formula; symmetry; method; shifted height of the branch point above the conduction-band bottom [eV]
InGa2N3; Cm; derived from HSE06 and from an estimate of the branch point (r²SCAN+rVV10); -0.044
Be2Ge2SbP3; #5; derived from HSE06 and from an estimate of the branch point (r²SCAN); -0.987
Ga4CaO7; #15; derived from HSE06 and from an estimate of the branch point (r²SCAN); -0.973
Mg2TeSe; #160; derived from HSE06 and from an estimate of the branch point (r²SCAN+rVV10); -1.066
In2GeSe; #122; derived from HSE06 and from an estimate of the branch point (r²SCAN+rVV10); -0.018
β-gallium oxide hydroxide; -; derived from HSE06 and from an estimate of the branch point (r²SCAN); -0.951
Ge3Te2Se; P3m1; derived from HSE06 and from an estimate of the branch point (r²SCAN+rVV10); -1.007
MgB2O4 (magnesium metaborate); #60; derived from HSE06 and from an estimate of the branch point (r²SCAN); -3.039
GaGeO3; #14; derived from HSE06 and from an estimate of the branch point (r²SCAN); -1.936
AlIn2P3; #119; derived from HSE06 and from an estimate of the branch point (r²SCAN+rVV10); -1.396
In3GaN4; Cm; derived from HSE06 and from an estimate of the branch point (r²SCAN); 0.679
AlGeSe; R-3m; derived from HSE06 and from an estimate of the branch point (r²SCAN+rVV10); -1.545
Ga2Sr3O6; #139; derived from HSE06 and from an estimate of the branch point (r²SCAN); -0.099
In3AlN4; Cm; derived from HSE06 and from an estimate of the branch point (r²SCAN); 0.376
CaZnOS (calcium zinc oxysulfide); #186; derived from HSE06 and from an estimate of the branch point (r²SCAN); -1.763
Sn4GeTe4Se; #160; derived from HSE06 and from an estimate of the branch point (r²SCAN+rVV10); -0.856
chalcopyrite zinc germanium diarsenide; #122; derived from HSE06 and from an estimate of the branch point (r²SCAN); -0.858
rock-salt lead monotelluride; -; derived from HSE06 and from an estimate of the branch point (r²SCAN+rVV10); -0.674
Ba3Sn2O7; I4/mmm; derived from HSE06 and from an estimate of the branch point (r²SCAN); -0.373
Sn3Ca2O8; #12; derived from HSE06 and from an estimate of the branch point (r²SCAN); -0.75
Ba3Sn2P4; P21/c; derived from HSE06 and from an estimate of the branch point (r²SCAN+rVV10); -0.68